{"compound": "TlFr2SbI6", "space_group": "Fm-3m", "method": "r²SCAN+rVV10", "electron effective mass m* [m₀]": 0.22}